DFT results

missing O atom with H added, near the boundary of amorphous HfO2 on amorphous In2O3 (0.6 Å into the amorphous In2O3 from interface 1) was studied in HSE06 (remark: one site in one model; one charge is only metastable; the passivant doesn't stay bonded at the defect; includes a wider rearrangement of the stack; this method missed its lab check), where its E(+3/+2) − EV, with EV of amorphous In2O3 equals 3.47 eV.